First-principles data

We ran evGW0@PBEsol on BaPdS2 [Cmcm] and found that its calculated band gap Eg is 0.98 eV.

We ran PBEsol on Ba2CN2I2 [C2/m] (remark: without LO-TO splitting) and found that its maximum zone-center phonon frequency (no LO-TO splitting) is 1973 cm-1.

We ran r²SCAN on the Ba2Cu3O5 (100) surface [Cmmm, orthorhombic] (5.9 Å film) and found that its mean nearest-neighbour distance is 2.023 Å, its slab thickness d between the centres of the outermost atoms is 4.219 Å and its separation of the closest pair of atoms is 1.832 Å.

When a sheet of VPt2SSe5 [Cm] (2 layers) is calculated with rVV10, the net magnetic moment μ is 0.11 μ_B/atom.

We ran r²SCAN on Cd2Zn3HgS5Te [P1, triclinic] and found that its mean atomic volume is 23.7 Å^3/atom.

When hafnium at the zirconium position in Sc2ZrAl6 [P6/mmm, hexagonal] (1 in 6) is calculated with r²SCAN+SOC, the near-Fermi-level density of states (DOS, window half-width ≈ 0.4 eV) is 0.344 states/eV per atom.

We ran LDA on phosphorus at the boron position in molybdenum triboride [R-3m, rhombohedral] (1 in 24) (remark: doubtful: it includes the strain energy of another functional's geometry) and found that its substitution energy is 1.84 eV.

We ran r²SCAN on WTiMo2Te8 [P1, triclinic] and found that its near-Fermi-level density of states (DOS, window half-width ≈ 0.4 eV) is 0.446 states/eV per atom.

When a two-dimensional structure of InAlCl6 [C2, monoclinic] (1 layer) is calculated with PBEsol+D3 (remark: doubtful: it includes the strain energy of another functional's geometry), the enthalpy of formation is -1.50 eV atom⁻¹.

When silver at the cadmium position (site 2 of 2) in CdZn2S3 [Cm, monoclinic] (1 in 6) is calculated with r²SCAN, the a is 14.58 Å, the b-axis lattice constant is 3.874 Å, the unit-cell parameter c is 9.408 Å, the avg. dopant–NN distance (4 neighbors) is 2.476 Å and the volume change per atom is -0.676 %.

When vanadium at the hafnium position in HfCuAl2 [P4/mmm, tetragonal] (1 in 8) is calculated with PBEsol, the near-Fermi-level density of states (DOS, window half-width ≈ 0.4 eV) is 0.388 states/eV per atom.

We ran PBEsol on the SrGaN (100) surface [P4/nmm, tetragonal] (13.2 Å film) and found that its surface formation energy is 0.98 J/m2.

We ran r²SCAN on a neutral In vacancy in TiPt6In [P4/mmm] (32-atom cell, from the pure elements) and found that its formation energy E_f is 2.62 eV.

We ran PBEsol on a thin (100)-oriented layer of LaPdGaAl2 (about 9 Å thick ({100} on the underlying tetragonal axes), with In for the outermost Al) and found that its mean nearest-neighbour distance is 2.658 Å, its geometric thickness (center to center of the outermost atoms) is 7.574 Å and its first-neighbor distance from a substitutional site to the film's host atoms is 2.703 Å.

When the Zr2V3Ir (10-10) surface [P63/mmc, hexagonal] (8.9 Å film) is calculated with r²SCAN, the near-Fermi-level density of states (DOS, window half-width ≈ 0.2 eV) is 1.178 states/eV per atom.

We ran r²SCAN+rVV10 on the (001) surface of Y6Rh5Ga [Immm] (14.5 Å film) and found that its surface formation energy is 1.50 J/m2.